First-principles data

Ta4Mo3 (space group R-3m) | HSE03 | density of states within about 0.2 eV of the Fermi energy 0.649 states/eV per atom
HfZr2Ru3 (space group P-3m1), (10-10) surface, 7.9 Å film | DFT (r2SCAN) | density of states within about 0.2 eV of the Fermi energy 0.547 states/eV per atom
U2Ni2In (space group P4/mbm) | DFT-PBEsol | density of states within about 0.2 eV of the Fermi energy 2.388 states/eV per atom | electron spin polarization in an energy window around E<sub>F</sub> 69.44 % | largest local spin magnetic moment μ<sub>spin</sub> 1.025 μ_B
La2NiGa6 (space group Fm-3m), (111) surface, 10.2 Å film | BEEF-vdW | density of states within about 0.2 eV of the Fermi energy 0.577 states/eV per atom
AgZnTe2 (space group I-42d) | DFT (r2SCAN) | density of states within about 0.2 eV of the Fermi energy 0.647 states/eV per atom
La2ScZn (space group P4mm), (110) surface, 7.5 Å film | hybrid DFT (HSE06) | density of states within about 0.2 eV of the Fermi energy 0.929 states/eV per atom
Hf3Zr3GaSb2 (space group P-62m), (10-10) surface, 13.0 Å film | hybrid DFT (HSE06) | density of states within about 0.2 eV of the Fermi energy 0.670 states/eV per atom
(11-20)-oriented Bi<sub>2</sub>YLa surface (space group R-3m), film thickness 11.3 Å | DFT (r2SCAN) | density of states within about 0.2 eV of the Fermi energy 0.296 states/eV per atom
(100)-oriented AgHfGe<sub>2</sub> surface (space group P4/nmm), film thickness 7.7 Å | DFT-PBEsol | density of states within about 0.2 eV of the Fermi energy 0.603 states/eV per atom
(110)-oriented CuK<sub>2</sub>O<sub>2</sub> surface (space group I4/mmm), film thickness 10.9 Å | DFT-PBEsol | density of states within about 0.2 eV of the Fermi energy 0.848 states/eV per atom | electron spin polarization in an energy window around E<sub>F</sub> -99.84 % | largest local spin magnetic moment μ<sub>spin</sub> 0.408 μ_B
AlPdSrBa (space group R3m) | r²SCAN+D3(BJ) | density of states within about 0.2 eV of the Fermi energy 0.961 states/eV per atom | average v<sub>F</sub> 3.098 10⁵ m/s
Pt<sub>2</sub>LaSrAs<sub>2</sub> (space group P-3m1) | r²SCAN+SOC | density of states within about 0.2 eV of the Fermi energy 0.305 states/eV per atom